First-principles data

compound	symmetry	system	functional	remark	result
Cu2InGaO4	P-3m1	+2.4% biaxial strain in the (0001) plane, other dimensions held	MACE-MPA-0 (machine-learned potential)	without LO-TO splitting	ω_max(Γ) 627 1/cm
tetragonal WO3	P-421m	+1% uniaxial strain along [110]	PBEsol	-	wavenumber of the lowest-lying optical phonon at the Brillouin zone centre (negative if imaginary) 30.03 1/cm
Li4In2GaAs	R-3m	-0.8% uniaxial strain along [11-20]	PBEsol	-	lattice parameter a 4.602 Å; c-axis lattice parameter 22.67 Å; density ρ 4.851 g/cm³; nearest-neighbor distance averaged over all atoms 2.728 Å; shortest As–neighbor distance in the first coordination shell 2.673 Å; longest As bond length in the first coordination shell 2.781 Å
rhombohedral Y4InN5	R-3m	-	PBEsol	-	harmonic average of the effective mass of holes over crystal directions 0.446 m_0; G_Hill 106.7 GPa; aggregate Young's modulus Y (VRH) 265.2 GPa; elastic modulus C11 331.2 GPa; elastic modulus C12 99.59 GPa